Computed values

Ir5Ti4Ca (space group #123); DFT (r2SCAN); plasma frequency 3.69 eV; rms Fermi velocity 3.47 ×10⁵ m/s; resistivity times mean free path 14.8 ×10⁻¹⁶ Ω m²; lowest plasma frequency 3.44 eV; highest plasma frequency 3.80 eV; resistivity times mean free path along best axis 14.4 ×10⁻¹⁶ Ω m²
Rh3TiLa2Ge4 (space group #115); DFT (r2SCAN); plasma frequency 3.57 eV; rms Fermi velocity 3.66 ×10⁵ m/s; resistivity times mean free path 15.8 ×10⁻¹⁶ Ω m²; lowest plasma frequency 1.98 eV; highest plasma frequency 4.14 eV; resistivity times mean free path along best axis 12.3 ×10⁻¹⁶ Ω m²
Al5Pd3La2 (space group #72); DFT (r2SCAN); plasma frequency 2.52 eV; rms Fermi velocity 3.07 ×10⁵ m/s; resistivity times mean free path 26.2 ×10⁻¹⁶ Ω m²; lowest plasma frequency 2.01 eV; highest plasma frequency 3.18 eV; resistivity times mean free path along best axis 17.3 ×10⁻¹⁶ Ω m²
IrMg3Si3 (space group #12); DFT (r2SCAN); plasma frequency 4.01 eV; rms Fermi velocity 6.23 ×10⁵ m/s; resistivity times mean free path 21.1 ×10⁻¹⁶ Ω m²; lowest plasma frequency 2.88 eV; highest plasma frequency 5.48 eV; resistivity times mean free path along best axis 12.4 ×10⁻¹⁶ Ω m²
Tl2Sr (space group #194); DFT (r2SCAN); plasma frequency 2.58 eV; rms Fermi velocity 6.14 ×10⁵ m/s; resistivity times mean free path 47.8 ×10⁻¹⁶ Ω m²; lowest plasma frequency 2.45 eV; highest plasma frequency 2.65 eV; resistivity times mean free path along best axis 47.3 ×10⁻¹⁶ Ω m²
HfPt4Zn2In (space group P4/mmm); DFT (r2SCAN); plasma frequency 5.80 eV; rms Fermi velocity 9.01 ×10⁵ m/s; resistivity times mean free path 13.5 ×10⁻¹⁶ Ω m²; lowest plasma frequency 1.91 eV; highest plasma frequency 6.97 eV; resistivity times mean free path along best axis 9.39 ×10⁻¹⁶ Ω m²
BeTa (space group #63); DFT (r2SCAN); plasma frequency 5.26 eV; rms Fermi velocity 4.75 ×10⁵ m/s; resistivity times mean free path 8.93 ×10⁻¹⁶ Ω m²; lowest plasma frequency 4.67 eV; highest plasma frequency 6.18 eV; resistivity times mean free path along best axis 6.28 ×10⁻¹⁶ Ω m²
Ag17CaBa (space group #160); DFT (r2SCAN); plasma frequency 4.39 eV; rms Fermi velocity 7.37 ×10⁵ m/s; resistivity times mean free path 20.2 ×10⁻¹⁶ Ω m²; lowest plasma frequency 4.18 eV; highest plasma frequency 4.80 eV; resistivity times mean free path along best axis 18.2 ×10⁻¹⁶ Ω m²
CuPtBa (space group #187); DFT (r2SCAN); plasma frequency 4.06 eV; rms Fermi velocity 6.63 ×10⁵ m/s; resistivity times mean free path 19.9 ×10⁻¹⁶ Ω m²; lowest plasma frequency 2.65 eV; highest plasma frequency 4.61 eV; resistivity times mean free path along best axis 15.0 ×10⁻¹⁶ Ω m²
Mn4Zr3Ge4 (space group #71); DFT (r2SCAN); plasma frequency 1.73 eV; rms Fermi velocity 1.95 ×10⁵ m/s; resistivity times mean free path 36.7 ×10⁻¹⁶ Ω m²; lowest plasma frequency 0.79 eV; highest plasma frequency 2.17 eV; resistivity times mean free path along best axis 25.4 ×10⁻¹⁶ Ω m²
RhFeS4 (space group #14); DFT (r2SCAN); plasma frequency 2.59 eV; rms Fermi velocity 2.86 ×10⁵ m/s; resistivity times mean free path 22.0 ×10⁻¹⁶ Ω m²; lowest plasma frequency 2.43 eV; highest plasma frequency 2.72 eV; resistivity times mean free path along best axis 20.6 ×10⁻¹⁶ Ω m²
Ba2Pt4InSb3 (space group P-4m2); DFT (r2SCAN); plasma frequency 4.17 eV; rms Fermi velocity 5.41 ×10⁵ m/s; resistivity times mean free path 16.6 ×10⁻¹⁶ Ω m²; lowest plasma frequency 3.18 eV; highest plasma frequency 4.58 eV; resistivity times mean free path along best axis 13.4 ×10⁻¹⁶ Ω m²
Ga2MoV3C2 (space group #156); DFT (r2SCAN); plasma frequency 3.84 eV; rms Fermi velocity 3.66 ×10⁵ m/s; resistivity times mean free path 13.3 ×10⁻¹⁶ Ω m²; lowest plasma frequency 1.82 eV; highest plasma frequency 4.52 eV; resistivity times mean free path along best axis 9.93 ×10⁻¹⁶ Ω m²
BiInCa (space group #62); r²SCAN+rVV10; plasma frequency 2.72 eV; rms Fermi velocity 6.13 ×10⁵ m/s; resistivity times mean free path 41.8 ×10⁻¹⁶ Ω m²; lowest plasma frequency 2.52 eV; highest plasma frequency 2.89 eV; resistivity times mean free path along best axis 36.9 ×10⁻¹⁶ Ω m²
CuNb2 (space group #129); DFT (r2SCAN); plasma frequency 4.95 eV; rms Fermi velocity 4.69 ×10⁵ m/s; resistivity times mean free path 10.1 ×10⁻¹⁶ Ω m²; lowest plasma frequency 4.22 eV; highest plasma frequency 5.27 eV; resistivity times mean free path along best axis 8.71 ×10⁻¹⁶ Ω m²
SrLa3Mn4O12 (space group Im-3m); r²SCAN+U; plasma frequency 3.37 eV; rms Fermi velocity 8.24 ×10⁵ m/s; resistivity times mean free path 36.0 ×10⁻¹⁶ Ω m²; spin polarisation of current 100 %
NiFeP (space group #189); DFT (r2SCAN); plasma frequency 1.73 eV; rms Fermi velocity 1.73 ×10⁵ m/s; resistivity times mean free path 31.9 ×10⁻¹⁶ Ω m²; lowest plasma frequency 1.71 eV; highest plasma frequency 1.78 eV; resistivity times mean free path along best axis 28.0 ×10⁻¹⁶ Ω m²
Zr3N (space group #167); DFT (r2SCAN); plasma frequency 3.00 eV; rms Fermi velocity 2.84 ×10⁵ m/s; resistivity times mean free path 16.0 ×10⁻¹⁶ Ω m²; lowest plasma frequency 2.70 eV; highest plasma frequency 3.52 eV; resistivity times mean free path along best axis 12.0 ×10⁻¹⁶ Ω m²
In5Sb (space group Amm2); DFT (r2SCAN); plasma frequency 6.32 eV; rms Fermi velocity 10.6 ×10⁵ m/s; resistivity times mean free path 13.7 ×10⁻¹⁶ Ω m²; lowest plasma frequency 5.28 eV; highest plasma frequency 7.27 eV; resistivity times mean free path along best axis 10.9 ×10⁻¹⁶ Ω m²
VAuTe4 (space group #14); r²SCAN+rVV10; plasma frequency 1.70 eV; rms Fermi velocity 2.90 ×10⁵ m/s; resistivity times mean free path 62.6 ×10⁻¹⁶ Ω m²; lowest plasma frequency 1.19 eV; highest plasma frequency 1.98 eV; resistivity times mean free path along best axis 46.9 ×10⁻¹⁶ Ω m²
Y8Ge3AsS4 (space group #166); DFT (r2SCAN); plasma frequency 2.91 eV; rms Fermi velocity 6.80 ×10⁵ m/s; resistivity times mean free path 40.3 ×10⁻¹⁶ Ω m²; lowest plasma frequency 2.85 eV; highest plasma frequency 2.93 eV; resistivity times mean free path along best axis 39.2 ×10⁻¹⁶ Ω m²
GaSc4SbO (space group #63); DFT (r2SCAN); plasma frequency 2.20 eV; rms Fermi velocity 2.47 ×10⁵ m/s; resistivity times mean free path 26.6 ×10⁻¹⁶ Ω m²; lowest plasma frequency 2.04 eV; highest plasma frequency 2.42 eV; resistivity times mean free path along best axis 22.0 ×10⁻¹⁶ Ω m²
LaFePdSb2 (space group P21/m); DFT (r2SCAN); plasma frequency 2.58 eV; rms Fermi velocity 3.75 ×10⁵ m/s; resistivity times mean free path 29.2 ×10⁻¹⁶ Ω m²; lowest plasma frequency 1.96 eV; highest plasma frequency 2.94 eV; resistivity times mean free path along best axis 22.4 ×10⁻¹⁶ Ω m²
GaAuSr (space group #44); DFT (r2SCAN); plasma frequency 3.64 eV; rms Fermi velocity 5.00 ×10⁵ m/s; resistivity times mean free path 21.0 ×10⁻¹⁶ Ω m²; lowest plasma frequency 2.18 eV; highest plasma frequency 4.99 eV; resistivity times mean free path along best axis 11.7 ×10⁻¹⁶ Ω m²